When H_i near the a-SiO2/1L-MoS2 interface (0.4 Å into the monolayer MoS2 from interface 1, bonded to 1 O at charge +1, bonded to 1 H at charge -1) is calculated with HSE06+D3(BJ) (remark: one site in one model; this method missed its lab check), the one third of the trace of the 95Mo hyperfine tensor A, atom with the most spin, charge state 0 is 38.4 MHz.